Calculated properties

When a Sb atom (in C6H18SbSi2Zn; bonded to Zn and 2 Si) of the adsorbed product of the step O-ZnCl* + Sb(SiMe3)3 → O-Zn(Sb(SiMe3)2)* + SiMe3Cl (earlier: ZnCl2 binds at O-H and loses Cl as HCl) on (101)-oriented α-cristobalite SiO2 with a single-silanol surface concentration of 4.9 × 10¹⁴ cm⁻² (coverage 0.61 per nm²) is calculated with HSE06 ΔSCF on r2SCAN+rVV10 geometries (remark: not checked against measurements; the product may have lower forms), the core-level Sb 3d5/2 binding-energy shift (relative to Sb bonded to 3 Si in gaseous Sb(SiMe3)3) is 0.22 eV.